Mo Σ5(310) grain boundary with substitutional O at the tight site / PET-MAD (a learned potential) / segregation energy per defect -2.58 eV / grain-boundary free volume 0.689 Å
Σ17(223) copper grain boundary with sulfur replacing the host atom at the roomy site / r2SCAN (VASP, on a learned potential's structure, mesh ang: 48) / segregation energy per defect -0.25 eV